Crystal & Case & Method & Remark & Interlayer spacing between the facing atomic planes [Å] & Electrostatic potential step (vacuum above minus below) [mV] & Interlayer shear mode of rigid layers [cm-1] & Interlayer breathing mode of rigid layers [cm-1] \\
\hline
a bilayer of ZrSSe (S-Zr-Se from the bottom) on SnSe2 in AbC AbC stacking & sites lettered from the bottom, anions in capitals, strained to a common lattice & DFT (LDA) & not checked against measurements & 2.845 & -52.1 & 15.7 & 34.4 \\